DFT results

## intermetallic Sc2Zr3Zn2(11-20) surface (space group R3m), 7.2 Å thin film
HSE06 results
E_vac − EF: 3.9 eV

## intermetallic CaLa2Ni4Ga2 (space group C2/m), Mn dopant on a Ni site (4-fold site), 1/12 substitution
HSE06 results
energy of substitution: 0.9 eV

## SnGeSTe (space group Pm)
r2SCAN+rVV10 results
harmonic mean of the directional hole effective masses: 0.264 m_e

## Sc2Te3 (scandium telluride) (space group R-3), (11-20) face, 3.5 Å thin film
HSEsol results
calculated band gap Eg: 1.6 eV

## intermetallic Ti2Pd3Ag(110) surface (space group P4/mmm), 8.0 Å thin film
MACE-MPA-0 (machine-learned potential) results
γ_surf: 1.4 J/m²

## NbFe2 (space group Fd-3m), neutral Nb vacancy, 24-atom cell, Fe-rich
r2SCAN results
E_form: 2.9 eV

## Mg2Sc3Ni2, (110) film, about 11 Å thick (on the ordered crystal's own axes), with Cd for the outermost Mg
HSE06 results
calculated band gap Eg: 0.0 eV

## ordered Ga0.125Al0.875P0.375As0.625 (space group Pm), Cd dopant on an Al site (site 6 of 7), 1/14 substitution
PBEsol results
calculated largest spacing between adjacent energy levels near the Fermi level: 1.011 eV
calculated electronic gap between occupied and empty levels: 0.000 eV

## SrIrO4 (space group C2/c), (001) surface, 7.6 Å film
r2SCAN results
density of states within about 0.2 eV of the Fermi energy: 0.696 states/eV per atom

## PbSbO2Cl (space group Cmcm)
MACE-MPA-0 (machine-learned potential) results
bulk modulus B: 52 GPa

## YNi2Ge (yttrium nickel germanide), thin (10-10)-oriented layer, ~10 Å thick, indexed on the ordered crystal's axes, outermost Ni replaced by Au
PBEsol results
average nearest-neighbour interatomic distance: 2.536 angstrom
separation of the outermost nuclei along the surface normal: 9.614 angstrom
distance from a substituent to the closest unsubstituted atom of the slab: 2.648 angstrom

## Hf6GeAs2 (space group P31m), Ti substituting for Hf (12-fold site), 1 in 18
HSE06 results
density of states within about 0.4 eV of the Fermi energy: 0.308 states/eV per atom

## Ca4Se3 (space group R-3m), (10-11) surface, 10.6 Å film
PBEsol results
E_vac − EF: 3.8 eV

## intermetallic IrZnGa (space group P-62m)
r2SCAN results
density of states within about 0.4 eV of the Fermi energy: 0.346 states/eV per atom

## Heusler LiNi2Ge (space group Fm-3m), Pt substituting for Ni, 1 in 16
OFR2 results
density of states within about 0.4 eV of the Fermi energy: 0.587 states/eV per atom

## intermetallic MgRh2In (space group Cmcm)
r2SCAN results
mean atomic volume: 16 Å³ per atom

## intermetallic Pt3Pd4Au (space group C2/m)
PBEsol results
density of states within about 0.4 eV of the Fermi energy: 1.491 states/eV per atom

## Ti4CuSi4 (titanium copper silicide) (space group C2/m)
MACE-MPA-0 (machine-learned potential) results
remark: without LO-TO splitting
ω_max(Γ): 421 cm-1

## PtRaBr5Cl (space group Cm)
r2SCAN results
mean atomic volume: 31 Å³ per atom

## ZrTi2PtSi4 (zirconium titanium platinum silicide) (space group Pm)
r2SCAN-L results
density of states within about 0.4 eV of the Fermi energy: 0.572 states/eV per atom

## TiNb3S6 (titanium niobium sulfide) (space group P6322)
PBEsol results
density of states within about 0.4 eV of the Fermi energy: 0.308 states/eV per atom
spin polarization around the Fermi energy: 71.02 %
maximum local spin moment: 0.721 Bohr magnetons

## fluorite-type Sn2Pt (space group Fm-3m)
TM results
density of states within about 0.4 eV of the Fermi energy: 0.375 states/eV per atom

## intermetallic Pd4AuCu, thin (110)-oriented layer, approximately 12 Å thick, with Li on the outermost Au sites
PBEsol results
E_vac − EF: 4.7 eV

## Al3Au2NiZrSc2(010) surface (space group Amm2), 18.7 Å thin film
HSE06 results
remark: doubtful: it includes the strain energy of another functional's geometry
γ_surf: 1.7 J/m²

## intermetallic TiRhAl5 (space group P4/mmm), Ir dopant on a Rh site, 1/4 substitution
r2SCAN results
unit-cell edge length a: 4.125 angstrom
lattice parameter c: 6.587 angstrom
mean distance between the dopant and its 8 nearest neighbours: 2.493 angstrom
ΔV_atom/V_atom: 0.256 %

## intermetallic CaScZn4 (space group F-43m), Hf dopant on a Sc site, 1/4 substitution
PET-OMat-S (machine-learned potential) results
energy of substitution: 0.8 eV

## Ni3PtGeSi3 (space group R3), Pd dopant on a Pt site, 1/4 substitution
r2SCAN+rVV10 results
density of states within about 0.4 eV of the Fermi energy: 0.366 states/eV per atom

## CaCo2BP (space group I4mm)
r2SCAN results
calculated band gap Eg: 0.0 eV

## Cd2Zn3HgS5Te (space group P1)
LDA results
remark: doubtful: it includes the strain energy of another functional's geometry
ΔH_mix relative to Cd2Zn4S5Te (P3) and Cd2Hg4S5Te (P3): -3.377 meV per atom

## intermetallic Ag7Cu3(010) surface (space group Amm2), 7.9 Å thin film
HSE06 results
density of states within about 0.2 eV of the Fermi energy: 0.223 states/eV per atom

## BaVS3 (space group Cmc21), (010) surface, 11.4 Å film
PBEsol+DMFT results
largest paramagnetic-state d-shell local moment at long times: 0.926 Bohr magnetons
largest instantaneous d-shell magnetic moment: 1.895 Bohr magnetons
quasiparticle mass enhancement: 1.906

## BaMnF4 (barium manganese fluoride) (space group Cmc21), (010) face, 7.5 Å thin film
HSE06 results
remark: not the ground state
E_vac − E_CBM: 1.5 eV